compound	space group	system	functional	remark	result	lab value
β-Y2Si2O7(110) surface	C2/m	slab thickness = 5.4 Å	DFT-PBE	-	conduction band minimum below the vacuum level 2.42 eV	-
zincblende GaN(110) surface	-	slab thickness = 6.4 Å	PBE0@PBE	-	VBM depth below vacuum 7.07 eV	GaN (P63mc): ionisation energy = 7.5 eV (p-type; sum of electron affinity and band gap)
4H-SiC(10-10) surface	P6_3mc	d_slab = 5.4 Å, hydrogen termination	PET-OMAD-S (machine-learned potential)	-	γ (relative to bulk and molecular H2) -0.030 J/m²	-
Au5CuSn6	P-3m1	-	DFT-PBEsol	-	C33 166.1 GPa; C44 33.89 GPa; Poisson's ratio (Hill) 0.372; longitudinal wave speed c_L in a polycrystal 3.333 km/s; aggregate shear-wave velocity V_S 1.503 km/s; Θ_D (elastic) 180.7 K	-
SnGe4SiN8	Pm	-	DFT-PBEsol	-	B_0 180 GPa	-
In3AlP4(010) surface	Cm	slab thickness = 10.3 Å	DFT-PBE	-	VBM depth below vacuum 5.33 eV	-
HfTi2SnO8	Imm2	-	DFT-r2SCAN	-	volume per atom 11.4 Å³ per atom	-
TaMoS4	P-6m2	-	DFT-PBE	doubtful: it includes the strain energy of another functional's geometry	formation energy from the elements -0.98 eV/atom	-
RuRhAl2(110) surface	P4/mmm	slab thickness = 6.3 Å	DFT-PBE	-	density of states within about 0.2 eV of the Fermi energy 0.776 states/eV per atom	-
Sc2OSeTe	R3m	-	DFT-r2SCAN	-	density of states within about 0.2 eV of the Fermi energy 0.116 states/eV per atom	-
NiAuSn2(10-10) surface	P-3m1	slab thickness = 10.8 Å	DFT-PBE	-	electron work function 4.31 eV	-
In2Ga2S2TeSe	P31m	neutral Ga vacancy (site 4 of 4), 24-atom cell	PBE+D3(BJ)	doubtful	net μ_spin per cell 0.314 Bohr magnetons; largest single-site spin moment (m_max) 0.026 Bohr magnetons	-
GaAs(110) surface	-	slab thickness = 6.0 Å	LDA (VWN)	doubtful: it includes the strain energy of another functional's geometry	specific surface energy 0.84 J/m²	surface energy = 0.76 J/m² (single crystal, (110) face, double cantilever beam)
Fe3Pt	-	(111) film, about 9 Å thick, with Ni for the outermost Fe	PW91	-	net magnetization 1.45 μB per atom	-
Li3AlGa2O6(100) surface	C2/m	slab thickness = 4.2 Å	PBE+D3(BJ)	doubtful: it includes the strain energy of another functional's geometry	specific surface energy 2.61 J/m²	-
Hf2TiC3	P-3m1	-	DFT-PBE	-	lowest optical phonon frequency at Γ (imaginary shown as negative) 120.2 cm^-1	-